At the SevenNet-0 (machine-learned potential) level, the V-Mo-Ir compound VMoIr10 in #44 shows a formation energy of -0.27 eV/atom. According to PBEsol, the (001) surface plane of V-Cr compound VCr in #74 (8.3 Å thin film) has a density of states within about 0.2 eV of the Fermi level of 0.972 states/eV per atom.